Calculations on ordered LiMg0.75Cd0.25 (R-3m) with DFT-LDA yield an elastic constant C33 of 74.98 GPa, an elastic constant C44 of 16.34 GPa and a ν (Hill average) of 0.251.

Calculations on WMoB2 (I-4m2) with DFT (PBEsol) yield an elastic constant C33 of 591.0 GPa and an elastic constant C44 of 233.3 GPa.

Calculations on CaZrO3 (P3m1) with DFT-LDA yield an elastic constant C33 of 181.2 GPa, an elastic constant C44 of 88.38 GPa, a ν (Hill average) of 0.361, a polycrystalline longitudinal sound velocity of 6.711 km/s, a transverse sound velocity vt of the polycrystalline aggregate of 3.127 km/s and a Debye temperature from elastic wave velocities of 457.2 K.

With DFT (PBEsol), we obtain for LaSi2TaO8 (I-4m2) an elastic constant C33 of 452.3 GPa, an elastic constant C44 of 59.73 GPa, a ν (Hill average) of 0.336, a polycrystalline longitudinal sound velocity of 6.979 km/s, a transverse sound velocity vt of the polycrystalline aggregate of 3.470 km/s and a Debye temperature from elastic wave velocities of 510.1 K.

With DFT (PBEsol), we obtain for Ba2TiNbO6 (P4/mmm) an elastic constant C33 of 337.9 GPa, an elastic constant C44 of 102.8 GPa, a ν (Hill average) of 0.252, a polycrystalline longitudinal sound velocity of 7.046 km/s, a transverse sound velocity vt of the polycrystalline aggregate of 4.058 km/s and a Debye temperature from elastic wave velocities of 570.0 K.

Calculations on WMo2CrN4 (P-3m1) with DFT-LDA yield an elastic constant C33 of 849.9 GPa, an elastic constant C44 of 244.2 GPa, a ν (Hill average) of 0.252, a polycrystalline longitudinal sound velocity of 8.210 km/s, a transverse sound velocity vt of the polycrystalline aggregate of 4.727 km/s and a Debye temperature from elastic wave velocities of 743.4 K.

With DFT (PBEsol), we obtain for ScBiAlGaO6 (R3) an elastic constant C33 of 218.5 GPa, an elastic constant C44 of 72.08 GPa, a maximum zone-centre vibrational frequency of the computational cell of 686.0 1/cm, a ΔE_mix vs. R3 ScBiAl2O6 and R3 ScBiGa2O6 of 8.599 meV atom⁻¹, a ν (Hill average) of 0.291 and a polycrystalline longitudinal sound velocity of 6.223 km/s.

Calculations on RbLaCl4 (R-3m) with DFT (PBE) yield an elastic constant C33 of 26.77 GPa and an elastic constant C44 of 11.48 GPa.

With DFT (PBEsol), we obtain for YSc3In4Al4N12 (P3m1) an elastic constant C33 of 419.8 GPa, an elastic constant C44 of 105.7 GPa, a maximum zone-centre vibrational frequency of the computational cell of 676.6 1/cm, a ΔE_mix vs. P3m1 ScInAlN3 and P3m1 YInAlN3 of 8.088 meV atom⁻¹, a ν (Hill average) of 0.262 and a polycrystalline longitudinal sound velocity of 7.723 km/s.

Calculations on BaTeS2 (P-421m) with DFT (PBE) yield an elastic constant C33 of 55.27 GPa, an elastic constant C44 of 22.88 GPa, a maximum zone-centre vibrational frequency of the computational cell of 294.9 1/cm, a ν (Hill average) of 0.216, a polycrystalline longitudinal sound velocity of 3.607 km/s and a transverse sound velocity vt of the polycrystalline aggregate of 2.171 km/s.

With DFT-LDA, we obtain for Hg3Zn3STe5 (P3m1) an elastic constant C33 of 98.02 GPa, an elastic constant C44 of 15.92 GPa and a ν (Hill average) of 0.338.

Calculations on InGaSeTe (R3m) with PBE+D3(BJ) yield an elastic constant C33 of 36.54 GPa, an elastic constant C44 of 12.86 GPa and a ν (Hill average) of 0.244.

Calculations on Zn4ZrP2As2 (P4/mmm) with DFT (PBE) yield an elastic constant C33 of 155.7 GPa and an elastic constant C44 of 25.67 GPa.

Calculations on Pb5Se4Te (R-3m) with DFT (PBEsol) yield an elastic constant C33 of 73.74 GPa, an elastic constant C44 of 47.50 GPa, a ν (Hill average) of 0.260, a polycrystalline longitudinal sound velocity of 3.301 km/s, a transverse sound velocity vt of the polycrystalline aggregate of 1.879 km/s and a Debye temperature from elastic wave velocities of 201.6 K.

With DFT (PBEsol), we obtain for CdInGaSe4 (I-4) an elastic constant C33 of 48.29 GPa, an elastic constant C44 of 25.22 GPa, a maximum zone-centre vibrational frequency of the computational cell of 249.4 1/cm, a ΔE_mix vs. I-4 CdIn2Se4 and I-4 CdGa2Se4 of -2.546 meV atom⁻¹, a ν (Hill average) of 0.267 and a polycrystalline longitudinal sound velocity of 3.259 km/s.

With DFT (PBEsol), we obtain for SrZrPd2Sb2 (R3m) an elastic constant C33 of 83.59 GPa, an elastic constant C44 of 37.51 GPa and a ν (Hill average) of 0.284.